First-principles data

KCdMnCl5 [C2/c] was studied in r²SCAN+U+rVV10, where its energy separation to the next valence band of the same spin equals 0.03 eV.
Within r²SCAN, Sr3RhCmO6 [R-3c] is found to have an energy separation to the next valence band of the same spin of 0.19 eV.